DFT results

According to r²SCAN, Hf2NbC [R-3m] has a formation energy of -0.42 eV per atom.

According to HSE, YGaTe2 [R-3m] has a theoretical least direct gap of 1.32 eV.

At the r²SCAN level, the (10-12) surface of TmCuTe2 [P3m1] shows a surface energy of 0.35 J/m².

At the r²SCAN level, the Ni6SiAs(112) surface [Cmcm] (no spin) shows a work function of 4.78 eV.

According to r²SCAN, the CsCl-type YRh(221) surface has a surface energy of 1.52 J/m².

According to Meep, on r2SCAN, WC-type HfS [P-6m2] has a wire-grid extinction ratio at 365 nm of 29.8 dB and a wire-grid transmittance at 365 nm of 65 %.

In experiments on BiAsO4 (I41/a), the density is 7.64 g/cm³ (tetrarooseveltite, scheelite type, from X-ray cell). At the HSE level, BiAsO4 [I4_1/a] shows a theoretical least direct gap of 4.58 eV, a density of 7.62 g/cm³ and an energy above competing phases of 17 meV/atom.

At the r²SCAN level, Zr2BS [R-3m] shows a shear modulus of 102 GPa and a Young's modulus of 248 GPa.

According to r²SCAN, LaCO [C2/m] has a volume of 17.3 Å³ per atom.

According to r²SCAN, Ca3CoIrO6 [R-3c] has a volume of 11.9 Å³ per atom.

According to the Bethe-Salpeter equation for an X-ray absorption spectrum (on r2SCAN's bands), Ca2V2O7 [P-1] (remark: at one of O's 7 sites) has a cross-section at the first peak of the O K edge by the Bethe-Salpeter equation of 1.28 Mb.

At the r²SCAN level, the Sc3Mg2Zr(110) surface [P4/mmm] shows a surface energy of 1.24 J/m².

According to self-consistent phonons (a learned potential corrected by r2SCAN, on DFT's structure as the potential relaxed it when warm), Sc2InS [R-3m] (temperature: 300) has a lowest static frequency in the superlattice at 300 K by SCPH in a potential corrected to r2SCAN of 36 cm⁻¹, a static frequency of the softest mode that doubles the cell at 300 K by SCPH in a potential corrected to r2SCAN of 39 cm⁻¹, a static frequency of the lowest optical mode at Γ at 300 K by SCPH in a potential corrected to r2SCAN of 102 cm⁻¹, an anharmonicity σ, with zero-point motion, at 300 K by SCPH in a potential corrected to r2SCAN of 0.20, a volume at 300 K by SCPH in a potential corrected to r2SCAN of 21.11 Å³ per atom and a vibrational free energy at 300 K by SCPH in a potential corrected to r2SCAN of -12.8 meV per atom.

According to r²SCAN, Mg3UN4 [I4/mmm] has a net magnetic moment of 0.00 μB per atom.

According to r2SCANh, BaCaTi2O6 [I4mm] has a theoretical band gap of 3.33 eV.

At the r²SCAN level, Si3As2O9 [P6_3/m] shows a shear modulus of 32 GPa and a Young's modulus of 70 GPa.

At the r²SCAN level, the Sc3ReO(100) surface [Cmcm] shows a work function of 2.89 eV.

According to r²SCAN, the (010) surface of SrTi2O5 [Cmcm] has a surface energy of 0.68 J/m².

At the r²SCAN level, Ni5Zn2Sb [I4/mmm] shows a theoretical band gap of 0.00 eV.

At the r2SCAN+rVV10 level, Bi2GeS4 [R3m] shows a net magnetic moment of 0.00 μB per atom.

According to r2SCAN with the coupling to phonons, Sc5NbN4 [C2/m] has a Sommerfeld coefficient γ in r2SCAN, with any correction for spin-orbit coupling of 7.42 mJ/(mol K²).

According to r²SCAN, Na2Mg2(SO4)3 [C2/c] has a bulk modulus of 74 GPa.

According to r²SCAN, Pt2RhGe [I4/mcm] has a spin polarisation of the current, negative for the minority spin of 0.00 %, a lowest plasma frequency of any direction of 3.10 eV, a highest plasma frequency of any direction of 3.33 eV, a resistivity times mean free path of 14.6 10⁻¹⁶ Ω m², a resistivity times mean free path, along the best axis of 14.2 10⁻¹⁶ Ω m² and a resistivity times mean free path, along the worst axis of 15.5 10⁻¹⁶ Ω m².

At the r²SCAN level, Cu2MgSiSeS3 [Pmn2_1] (temperature: 300) shows a lattice thermal conductivity along c at 300 K by the Boltzmann equation in r2SCAN of 3.86 W/(m K).

At the r²SCAN level, SrAg2 [Imma] shows a resistivity at 300 K of a square wire 8 nm wide in r2SCAN, with any correction for spin-orbit coupling of 22.6 μΩ cm, a Drude lifetime of the electrons at 300 K of 23.1 fs, a phonon-limited resistivity at 77 K by Ziman's formula in r2SCAN, with any correction for spin-orbit coupling of 2.18 μΩ cm, a plasma energy in r2SCAN of 4.56 eV, a rise of the phonon-limited resistivity with temperature at 300 K in r2SCAN, with any correction for spin-orbit coupling of 0.342 % per K and a ratio of the highest to the lowest resistivity by direction in r2SCAN, with any correction for spin-orbit coupling of 1.65.

According to HSE06, of the electrons alone, at long wavelengths, CaThNb2O8 [C2] has a birefringence of 0.100 and a refractive index of 2.044.

According to r2SCAN+rVV10, AuSi [Cmcm] has a net magnetic moment of 0.00 μB per atom.

At the Boltzmann equation in the hybrid HSE06 level, CdNi2O4 [I4_1/amd] (remark: without scattering by spins) shows a ratio of the best direction's lattice thermal conductivity to the worst's at 300 K by the Boltzmann equation in HSE06 of 1.88, a lattice thermal conductivity in its worst direction at 300 K by the Boltzmann equation in HSE06 of 7.41 W/(m K) and a mean lattice thermal conductivity in HSE06 at 300 K of 11.7 W/(m K).

At the r2SCAN+U level, MnVO4 [Pnma] (temperature: 300) shows a share of the heat-carrying phonons' scattering that is by four-phonon collisions at 300 K by the Boltzmann equation in r2SCAN+U of 4.9 % and a free path beyond which half of the heat is carried at 300 K by the Boltzmann equation in r2SCAN+U of 18.8 nm.

At the r²SCAN level, the LiTl3Mo2O8(10-10) surface [P6_3mc] shows an ionization potential of 6.14 eV.

At the GGA-PBEsol level, Pb3GeO5 [P2_1] shows a net magnetic moment of 0.00 μB per atom.

At the r2SCAN+DMFT at 600 K with a fixed double counting level, FePt2 [I4/mmm] (double counting: fixed, kelvin: 600, wavelength: 800) shows a paramagnet's gap in DMFT's optics of 0.0 eV, a reflectance at 800 nm by DMFT of 77 %, an absorption coefficient at 800 nm by DMFT of 96.2 per μm, a weight of the conductivity under 0.5 eV by DMFT, as a share of the bands' of 66 %, a solar absorptance of a metal's flat surface by DMFT of 25 % and a daylight transmittance of a metal's 10 nm film by DMFT of 17 %.